{"compound": "GeBrF", "space_group": "P21/m, monoclinic", "method": "r2SCAN+rVV10", "average QTAIM charge of Ge [e]": 1.31, "average QTAIM charge of Br [e]": -0.54, "average QTAIM charge of F [e]": -0.77}
{"compound": "CaAlTeO6", "space_group": "P-31c", "method": "r2SCAN", "average QTAIM charge of Ca [e]": 1.67, "average QTAIM charge of Al [e]": 2.59, "average QTAIM charge of Te [e]": 3.44, "average QTAIM charge of O [e]": -1.28}
{"compound": "Ba4RhSb", "space_group": "C2/c, monoclinic", "method": "r2SCAN", "average QTAIM charge of Ba [e]": 0.93, "average QTAIM charge of Rh [e]": -1.79, "average QTAIM charge of Sb [e]": -1.94}
{"compound": "PtCuZn", "space_group": "P3m1, trigonal", "method": "r2SCAN", "average QTAIM charge of Pt [e]": -0.69, "average QTAIM charge of Cu [e]": 0.19, "average QTAIM charge of Zn [e]": 0.50}
{"compound": "C13H9Cl2N5OS2", "space_group": "P-1, triclinic", "method": "r2SCAN+rVV10", "average QTAIM charge of C [e]": 0.34, "average QTAIM charge of H [e]": 0.12, "average QTAIM charge of O [e]": -1.18, "average QTAIM charge of N [e]": -0.87, "average QTAIM charge of S [e]": 0.27, "average QTAIM charge of Cl [e]": -0.23}
{"compound": "Na4CeNp3Te8", "space_group": "R-3m, rhombohedral", "method": "r2SCAN+rVV10", "average QTAIM charge of Na [e]": 0.86, "average QTAIM charge of Ce [e]": 1.70, "average QTAIM charge of Np [e]": 1.67, "average QTAIM charge of Te [e]": -1.27}
{"compound": "CaLaZnSn", "space_group": "F-43m, cubic", "method": "r2SCAN", "average QTAIM charge of Ca [e]": 1.33, "average QTAIM charge of La [e]": 1.26, "average QTAIM charge of Zn [e]": -0.88, "average QTAIM charge of Sn [e]": -1.71}
{"compound": "TlHfSe2F", "space_group": "P21/m, monoclinic", "method": "r2SCAN+rVV10", "average QTAIM charge of Tl [e]": 0.70, "average QTAIM charge of Hf [e]": 2.27, "average QTAIM charge of Se [e]": -1.11, "average QTAIM charge of F [e]": -0.76}
{"compound": "Sr6Au(CN2)2N3", "space_group": "P21212, orthorhombic", "method": "r2SCAN", "average QTAIM charge of Sr [e]": 1.48, "average QTAIM charge of Au [e]": -0.25, "average QTAIM charge of C [e]": 1.58, "average QTAIM charge of N [e]": -1.69}
{"compound": "KNaIn2Br4", "space_group": "P2/m, monoclinic", "method": "r2SCAN+rVV10", "average QTAIM charge of K [e]": 0.82, "average QTAIM charge of Na [e]": 0.88, "average QTAIM charge of In [e]": 0.72, "average QTAIM charge of Br [e]": -0.79}
{"compound": "Li4Co3O7", "space_group": "P-1, triclinic", "method": "r2SCAN+U", "average QTAIM charge of Li [e]": 0.90, "average QTAIM charge of Co [e]": 1.54, "average QTAIM charge of O [e]": -1.17}
{"compound": "Sc5RuCu4", "space_group": "P4/mmm, tetragonal", "method": "r2SCAN", "average QTAIM charge of Sc [e]": 1.49, "average QTAIM charge of Ru [e]": -1.75, "average QTAIM charge of Cu [e]": -1.43}
{"compound": "La6Ga5Al", "space_group": "Immm, orthorhombic", "method": "r2SCAN", "average QTAIM charge of La [e]": 1.19, "average QTAIM charge of Ga [e]": -1.21, "average QTAIM charge of Al [e]": -1.09}
{"compound": "La3MoO7", "space_group": "Pmn21, orthorhombic", "method": "r2SCAN+U", "average QTAIM charge of La [e]": 2.15, "average QTAIM charge of Mo [e]": 2.64, "average QTAIM charge of O [e]": -1.30}
{"compound": "Rb2TcCl6", "space_group": "Fm-3m", "method": "r2SCAN+rVV10", "average QTAIM charge of Rb [e]": 0.88, "average QTAIM charge of Tc [e]": 1.72, "average QTAIM charge of Cl [e]": -0.58}
{"compound": "C11H8O3", "space_group": "C2/c", "method": "r2SCAN+rVV10", "average QTAIM charge of C [e]": 0.25, "average QTAIM charge of H [e]": 0.08, "average QTAIM charge of O [e]": -1.15}